orthorhombic TiTa3NbC5 (No. 44) | PET-OMat-S (machine-learned potential) (remark: without LO-TO splitting) | highest zone-center phonon 634 cm⁻¹
monoclinic Sb3GaSe4Te2 (No. 8) | LDA (remark: without LO-TO splitting) | highest zone-center phonon 196 cm⁻¹
tetragonal LiCaMg2 (No. 123) | PBE (remark: without LO-TO splitting) | highest zone-center phonon 295 cm⁻¹
rhombohedral KYF4 (No. 166) | SevenNet-l3i5 (machine-learned potential) (remark: without LO-TO splitting) | highest zone-center phonon 443 cm⁻¹
orthorhombic Ca2AgGe (No. 38) | PET-OMAD-S (machine-learned potential) (remark: without LO-TO splitting) | highest zone-center phonon 198 cm⁻¹
rhombohedral FePt2Ni4 (No. 166) | EAM (force field) (remark: without LO-TO splitting) | highest zone-center phonon 304 cm⁻¹
trigonal Si3Ge2Sn (No. 156) | PET-OMAD-S (machine-learned potential) (remark: without LO-TO splitting) | highest zone-center phonon 451 cm⁻¹
orthorhombic W2GeSi3 (No. 74) | MACE-MPA-0 (machine-learned potential) (remark: without LO-TO splitting) | highest zone-center phonon 396 cm⁻¹
tetragonal FeCu3 (No. 123) | EAM (force field) (remark: without LO-TO splitting) | highest zone-center phonon 277 cm⁻¹
monoclinic MgCdCl4 (No. 13) | MACE-MPA-0+D3(BJ) (machine-learned potential) (remark: without LO-TO splitting) | highest zone-center phonon 297 cm⁻¹
rhombohedral In3Al2P4As (No. 160) | PET-OMat-S (machine-learned potential) (remark: without LO-TO splitting) | highest zone-center phonon 437 cm⁻¹
trigonal HfZr2N3 (No. 164) | PBEsol (remark: without LO-TO splitting) | highest zone-center phonon 530 cm⁻¹
tetragonal TaRu2Al (No. 123) | PBE (remark: without LO-TO splitting) | highest zone-center phonon 352 cm⁻¹
rhombohedral MgGeN2 (No. 160) | PET-OMat-S (machine-learned potential) (remark: without LO-TO splitting) | highest zone-center phonon 784 cm⁻¹
rhombohedral Mg2CdZnO4 (No. 160) | PBE (remark: without LO-TO splitting) | highest zone-center phonon 572 cm⁻¹
rhombohedral InGaSe2 (No. 160) | PET-OMAD-S+D3(BJ) (machine-learned potential) (remark: without LO-TO splitting) | highest zone-center phonon 266 cm⁻¹
Nb2WMo2 (C2/m) | PET-MAD-S 1.6 (machine-learned potential) (remark: without LO-TO splitting) | highest zone-center phonon 210 cm⁻¹
rhombohedral In2TeSe (No. 160) | PET-OMAD-S+D3(BJ) (machine-learned potential) (remark: without LO-TO splitting) | highest zone-center phonon 214 cm⁻¹
Hg2Zn3SeTe4 (Imm2) | SevenNet-0 (machine-learned potential) (remark: without LO-TO splitting) | highest zone-center phonon 173 cm⁻¹
ScTaGa2As2 (F222) | SevenNet-0 (machine-learned potential) (remark: without LO-TO splitting) | highest zone-center phonon 264 cm⁻¹
orthorhombic CoCuSi2 (No. 31) | PET-OMat-S (machine-learned potential) (remark: doubtful: it relaxed to a cell whose proportions differ from the given one's by over 8%; without LO-TO splitting) | highest zone-center phonon 395 cm⁻¹
orthorhombic TaNbW2Si8 (No. 35) | PET-OMat-S (machine-learned potential) (remark: without LO-TO splitting) | highest zone-center phonon 393 cm⁻¹
cubic LuReNiAl (No. 216) | PET-OMat-S (machine-learned potential) (remark: without LO-TO splitting) | highest zone-center phonon 254 cm⁻¹
rhombohedral In2PSb (No. 160) | SevenNet-0 (machine-learned potential) (remark: without LO-TO splitting) | highest zone-center phonon 279 cm⁻¹